DFT results

Formula  Symmetry  Theory  Convex hull distance ΔE_hull [meV/atom]  Cohesive energy [eV per atom]  Mass per unit volume [g/cm^3]  Formation energy with SOC [eV per atom]
WMoTe2Se2  P-6m2  r2SCAN+rVV10  71  4.52  8.33  -0.373